| formula | system | theory | remark | activation energy from the adsorbed state [eV] | overall activation energy (maximum energy rise from any state to any later state, desorption included) [eV] |
|---|---|---|---|---|---|
| a-SiO2 with 2.1 OSiMe3/nm² and 2.1 OH/nm² | etch step (*O)3Si(OH) + HF(g) + NH3(g) → (*O)3SiF + H2O(g) + NH3(g) (HF replacing OH, with NH3 as the proton's relay), four-coordinate Si site, Si-O = 1.60/1.61/1.62/1.65 Å in the initial state, 1.62 Å bond dissociates, 1.45 nm² periodic cell | HSE06-D3(BJ)//r2SCAN+rVV10 with a ωB97M-V cluster correction | r2SCAN+rVV10 missed its lab check on barriers; a proton is already shared or passed in the adsorbed state; one patch of a glass that a learned potential made; one site of one small amorphous model | 0.93 | 1.22 |